Simulation summary

Calculations on Rh2Cu7 (Fmmm) (on the lattice of Rh2Pt7) with PBEsol yield a density of states within about 0.2 eV of the Fermi level of 0.900 states/eV per atom.
With r2SCAN, we obtain for the Rh-Cu-Al compound Rh3CuAl4 (No. 47) a density of states within about 0.2 eV of the Fermi level of 0.384 states/eV per atom.
With r2SCAN, we obtain for post-perovskite Fe2O3 ((001) biaxial strain, ε∥ = -2.4%, ε⊥ = 0) a density of states within about 0.2 eV of the Fermi level of 0.310 states/eV per atom, a spin polarisation near the Fermi level of 52.49 %, a largest spin moment on one atom of 4.085 μB, an energy relative to the unstrained cell of 18.36 meV/atom and a mean in-plane stress, positive in tension of -12.63 GPa. In experiments on unstrained Fe2O3 (α, corundum, R-3c), the ordered moment is 5 μB (for Fe).
With WC, we obtain for the Pd-Au-Sn compound PdAuSn4 (No. 123) a density of states within about 0.2 eV of the Fermi level of 0.403 states/eV per atom.